Simulation summary

* zinc-blende aluminum monophosphide, -4.5% [110] uniaxial strain, lateral dimensions fixed: GFN1-xTB (tight binding) lowest q = 0 optical phonon frequency ν_opt (minus sign if imaginary) 389.2 cm^-1
* CaLa2TiO6 (space group R-3, rhombohedral): GGA-PBE lowest q = 0 optical phonon frequency ν_opt (minus sign if imaginary) 47.38 cm^-1, orientationally averaged electronic relative permittivity ε_r,∞ 5.090, orientationally averaged refractive index in the long-wavelength limit 2.256, birefringence n_∥ − n_⊥ relative to the optic axis -0.039